## ordered Na0.5Li0.5BeP (space group P-3m1), (11-20) surface, 7.3 Å film
DFT-HSE06 results
electron affinity χ: 2.84 eV

## Mg7InSn2 (space group I4/mmm), (100) surface, 4.8 Å film
DFT-r2SCAN results
theoretical electronic band gap: 0.00 eV

## CaMg5Ag2 (space group Immm)
DFT-r2SCAN results
cell parameter a: 3.827 angstrom
b-axis length: 8.726 angstrom
cell parameter along the c axis: 11.00 angstrom
mass density: 3.411 g/cc
nearest-neighbor distance averaged over all atoms: 2.878 angstrom
shortest nearest-neighbor distance: 2.816 angstrom

## Mo5B2P (space group I4/mcm)
DFT-PBEsol results
average DOS within approximately ±0.4 eV of the Fermi level: 0.641 states/eV per atom
GH: 131.5 GPa
E_Hill: 344.0 GPa
C11: 492.4 GPa
C12: 186.2 GPa
C13: 238.1 GPa